Calculated properties

compound & symmetry & system & method & remark & result \\
\hline
thermal ALD of TiSi2 on Si-terminated C49-TiSi2(021) (axes a < c < b) from Ti(CH3)2Cp2, then SiCl4, then H2 & - & doses: 10 Pa for 2 s then 100 Pa for 10 s then 100 Pa for 10 s, with 5 s purges & a mean-field microkinetic model on r2SCAN+rVV10//rev-vdW-DF2 (worse than guessing on published processes) & this model missed its lab check; the model has no sink for the precursor's carbon, so any that stays limits growth; no growth of TiSi2, with solid SiC favoured; that may be false, as this functional puts deposition too far uphill & net growth per cycle (GPC) of Si at 400 °C 0.00 atoms/nm²; net growth per cycle (GPC) of Ti at 400 °C 0.00 atoms/nm² \\
ordered Hf$_{0.5}$Zr$_{0.5}$O$_{2}$ & P2$_{1}$ & K replacing Hf, chemically ordered alloy & DFT (r2SCAN) & - & net atomic charge of K from Bader analysis, defect charge state +2 0.84 e; net atomic charge of K from Bader analysis, defect charge state +1 0.83 e; net atomic charge of K from Bader analysis, defect charge state -1 0.82 e; net atomic charge of K from Bader analysis, defect charge state -3 0.79 e \\
beta-gallium oxide & C2/m & Fe replacing Ga complexed with Sn replacing Ga, charge +1, spin 5/2, on the Ga site with 6 O at a mean 2.00 Å and the Ga site with 6 O at a mean 2.00 Å, about C1 symmetry, nucleus: O with 2 Ga at 1.84 Å and 1 Fe at 1.93 Å, 1.93 Å from the atom with the most spin & hybrid DFT (HSE06) & - & p-projected spin magnetization within the atom's PAW sphere 0.096 electrons \\
monoclinic zirconia & P2$_{1}$/c & Cl replacing O complexed with Mg replacing Zr, charge 0, spin 1/2, on the O site with 3 Zr at a mean 2.09 Å, about C1 symmetry, nucleus: Zr with 7 O at 2.09 to 2.21 Å and 1 Cl at 3.26 Å, 2.14 Å from the atom with the most spin & r2SCAN on HSE06 geometries & this charge is never the stable one & quadrupole interaction constant eQV_zz/h for zirconium-91 -34.8 MHz; spin density integrated over the atom's Voronoi cell -0.013 electrons \\
hydroxyl-terminated hexagonal La$_{2}$O$_{3}$(0001) with a surface OH density of 10.0 nm⁻² & - & adsorbed product of the step O-H* + Ta(NMe2)5 → O-Ta(NMe2)4* + HNMe2, θ = 0.83 nm⁻² & r2SCAN on r2SCAN+rVV10 geometries & one of several forms of this termination; the surface is metastable, as it has a lower form; the product may have lower forms & ΔE$_{vac}$ (adsorbate-covered minus adsorbate-free surface) 0.50 eV \\
thermal ALD of CuAl2 on Al/Cu-terminated θ-CuAl2(101) from Cu(hfac)2, then Al(CH3)2Cl, then H2 & - & doses: 10 Pa for 2 s then 100 Pa for 10 s then 100 Pa for 10 s, with 5 s purges, hfac: hexafluoroacetylacetonate & a mean-field microkinetic model on RPBE//rev-vdW-DF2 (worse than guessing on published processes) & this model missed its lab check; the precursor already loosens a ligand as it lands; the model has no sink for the precursor's carbon, so any that stays limits growth; some by-products' volatility is assumed; saturation is unsure, as dense layers rebuild the surface; no growth of CuAl2, with solid Al2O3 favoured; that may be false, as this functional puts deposition too far uphill; not yet steady; a gap in growth may be false, as a full layer can jam in the model & net growth per cycle (GPC) of Al at 400 °C 0.038 atoms/nm²; net growth per cycle (GPC) of Cu at 400 °C 0.016 atoms/nm² \\
amorphous SiO$_{2}$ surface at a coverage of 4.1 OH per nm² & - & Si atom (in C2H5OSi; bonded to O, and to 3 O of the surface) of the adsorbed product of the step O-H* + (O)2Si(OEt)2* → (O)3Si(OEt)* + EtOH (earlier: Si(OEt)4 binds at O-H and loses OEt as EtOH, then the grafted group loses OEt as EtOH to another O-H), θ = 0.69 nm⁻² & PBEsol ΔSCF on r2SCAN+rVV10 geometries & its lab check passed, but had no case like this; one small patch, and a learned potential made the glass; the surface is metastable, as it has a lower form; the product may have lower forms & Si 2p3/2 BE (vs. E$_{vac}$ of the adsorbate-free surface, one-point calibration to experiment) 108.54 eV; Si 2p3/2 chemical shift referenced to the substrate's own Si 2p3/2 line -0.05 eV \\
bare (001) surface of monoclinic HfO$_{2}$ & - & surface Hf atom (bonded to 4 O, and to Cl of the adsorbate; 0.8 Å below the adsorbate-free surface's top heavy atom) beside reacted Cl2 (split into Cl (on Hf) and Cl (on O)), θ = 0.95 nm⁻² & HSE06 ΔSCF on r2SCAN+rVV10 geometries & its lab check passed, but had no case like this; the surface is metastable, as it has a lower form; its calibration, in a metal, may not carry over; other products may be lower; less sure for a transition metal in a compound & Hf 4f7/2 BE (vs. E$_{vac}$ of the adsorbate-free surface, one-point calibration to experiment) 22.05 eV \\